First-principles data

Mg5Y intermetallic in R32, Mg_Y^{0} center, 24 atoms/cell
functional: DFT (LDA)
electronic density of states near the Fermi level (within about 0.4 eV): 0.546 states/eV per atom

TiTe2 in P63mc, As substituting for Te (site 1 of 2), 1 in 16
functional: HSE06+D3(BJ)
electronic density of states near the Fermi level (within about 0.4 eV): 0.247 states/eV per atom

FeCo2Pt3Ni2 intermetallic in P4mm
functional: DFT-PBEsol
electronic density of states near the Fermi level (within about 0.4 eV): 1.278 states/eV per atom
spin polarization near EF: -42.55 %
largest atomic spin magnetic moment: 2.743 μ_B

Pd3AuP8 (palladium gold phosphide) in R-3, O_i^{0} center, 24 atoms/cell
functional: DFT-r2SCAN
electronic density of states near the Fermi level (within about 0.4 eV): 0.309 states/eV per atom

Pd9CuSn2 intermetallic in P4/mmm, Ga_Sn center, site fraction 1/4
functional: HSEsol
electronic density of states near the Fermi level (within about 0.4 eV): 0.559 states/eV per atom

Ba3Zr2TaO9 (barium zirconium tantalum oxide) in P-3m1, Zr_Ba^{0} center (site 2 of 2), 30 atoms/cell
functional: DFT (LDA)
electronic density of states near the Fermi level (within about 0.4 eV): 0.268 states/eV per atom

HfZr3TiN5 (hafnium zirconium titanium nitride) in I4mm, O_N center (next to 1 Hf, 1 Ti and 4 Zr), with 4% oxygen
functional: r2SCAN+SOC
electronic density of states near the Fermi level (within about 0.4 eV): 0.362 states/eV per atom

Sc5Si3 (scandium silicide) in P63/mcm, Nb_Sc center (8-fold site), site fraction 1/30
functional: DFT-PBEsol
electronic density of states near the Fermi level (within about 0.4 eV): 0.715 states/eV per atom

TiPdAl intermetallic in P63/mmc, Ti_Pd^{0} center, 36 atoms/cell
functional: N12
electronic density of states near the Fermi level (within about 0.4 eV): 0.741 states/eV per atom

TaWCo9Cu intermetallic in R3m, Ti_Ta center, site fraction 1/4
functional: DFT-r2SCAN
remark: doubtful
electronic density of states near the Fermi level (within about 0.4 eV): 0.761 states/eV per atom
spin polarization near EF: -62.07 %
total spin magnetic moment of the cell: 39.7 μ_B
largest atomic spin magnetic moment: 1.679 μ_B

ZrTi2Fe3 in P4/mmm
functional: HLE17
remark: doubtful
electronic density of states near the Fermi level (within about 0.4 eV): 0.613 states/eV per atom

YbPdPb intermetallic in P-62m, Au_Pd center (next to 3 Pb and 6 Yb), with 5.56% gold
functional: DFT (LDA)
electronic density of states near the Fermi level (within about 0.4 eV): 0.482 states/eV per atom

ZrCu3 intermetallic in C2/m
functional: MVS
electronic density of states near the Fermi level (within about 0.4 eV): 0.838 states/eV per atom

Ge1 Mn4 Si1 W2 in P4/mmm
functional: DFT (LDA)
electronic density of states near the Fermi level (within about 0.4 eV): 0.587 states/eV per atom

SrPt2As2 (strontium platinum arsenide) in P21/c, (010) surface, 6.7-Å-thick slab
functional: DFT-r2SCAN
electronic density of states near the Fermi level (within about 0.4 eV): 0.534 states/eV per atom

Zr6AlC4 (zirconium aluminum carbide) in P21/m
functional: MS0
electronic density of states near the Fermi level (within about 0.4 eV): 0.340 states/eV per atom

Nb3B2 (niobium boride) in P4/mbm
functional: GAM
electronic density of states near the Fermi level (within about 0.4 eV): 0.317 states/eV per atom

TiCu3Ni2 in R3m
functional: DFT (LDA)
electronic density of states near the Fermi level (within about 0.4 eV): 0.621 states/eV per atom
mixing enthalpy with respect to F-43m TiCu5 and F-43m TiNi5: 7.202 meV atom⁻¹

Ca2Au4AgAl3 intermetallic in P-4m2, O_i^{0} center, 30 atoms/cell
functional: DFT-HSE06
electronic density of states near the Fermi level (within about 0.4 eV): 0.336 states/eV per atom

Rh2ZnIn5 in P42/m, neutral In vacancy (2-fold site), 32-atom cell
functional: DFT-PBEsol
electronic density of states near the Fermi level (within about 0.4 eV): 0.385 states/eV per atom

FeMoO4 (iron molybdenum oxide) in F-43m, vanadium-on-molybdenum substitution, site fraction 1/4
functional: DFT-r2SCAN
remark: doubtful: the run may have ended in a false, metastable or unconverged electronic or spin state
electronic density of states near the Fermi level (within about 0.4 eV): 0.340 states/eV per atom
spin polarization near EF: -100 %

CaZn4Al2 intermetallic in I4/mmm, Tl_Al center, site fraction 1/8
functional: r2SCAN+SOC
electronic density of states near the Fermi level (within about 0.4 eV): 0.356 states/eV per atom

PtPd5Cu6 intermetallic in C2/m, Ag_Cu center (next to 6 Pd and 2 Pt), site fraction 1/18
functional: HISS
electronic density of states near the Fermi level (within about 0.4 eV): 0.333 states/eV per atom

BaSr4Zn intermetallic in P4/mmm, Ga_Zn center, site fraction 1/4
functional: DFT-HSE06
electronic density of states near the Fermi level (within about 0.4 eV): 0.993 states/eV per atom